Computed values

| compound | symmetry | method | shear modulus (Hill average) [GPa] | Young's modulus (Hill average) [GPa] | Poisson's ratio (Hill average) | longitudinal speed of sound in a polycrystal [km/s] | transverse speed of sound in a polycrystal [km/s] | elastic Debye temperature [K] |
|---|---|---|---|---|---|---|---|---|
| GeSiO$_4$ | Cmmm | GGA-PBEsol | 167.6 | 414.7 | 0.237 | 9.592 | 5.631 | 906.2 |